{"compound": "Sr2PtGeN", "space_group": "P21/m", "method": "r2SCAN", "computed band gap with spin-orbit coupling [eV]": 0.00}
{"compound": "La3AgAl3Sn2", "space_group": "P-62m", "method": "r2SCAN", "computed band gap with spin-orbit coupling [eV]": 0.00}
{"compound": "Heusler HoPd2Sn", "method": "r2SCAN", "remark": "4f levels left out", "computed band gap with spin-orbit coupling [eV]": 0.00}
{"compound": "MnTa2Te6", "space_group": "C2/m", "method": "r2SCAN+rVV10", "computed band gap with spin-orbit coupling [eV]": 0.00}
{"compound": "NbMnSn4", "space_group": "P6222", "method": "r2SCAN", "computed band gap with spin-orbit coupling [eV]": 0.00}
{"compound": "Sr2Ir3AuGa4", "space_group": "P-4m2", "method": "r2SCAN", "computed band gap with spin-orbit coupling [eV]": 0.00}
{"compound": "HfTi2Te6", "space_group": "P-31m", "method": "HSE06", "computed band gap with spin-orbit coupling [eV]": 0.00}
{"compound": "ThCF", "space_group": "C2/m", "method": "HSE06", "computed band gap with spin-orbit coupling [eV]": 0.00}
{"compound": "Mg7NiO8", "space_group": "P4/mmm", "method": "GW (G₀W₀@r2SCAN)", "computed band gap with spin-orbit coupling [eV]": 5.00, "quasiparticle weight at valence top": 0.69, "quasiparticle weight at conduction bottom": 0.67}
{"compound": "CuInZrTe3", "space_group": "Cmcm", "method": "r2SCAN+rVV10", "computed band gap with spin-orbit coupling [eV]": 0.00}
{"compound": "AgCuSbTe3", "space_group": "P21/m", "method": "HSE06", "computed band gap with spin-orbit coupling [eV]": 0.00}
{"compound": "La4SiTeSe2", "space_group": "P2/m", "method": "HSE06", "computed band gap with spin-orbit coupling [eV]": 0.00}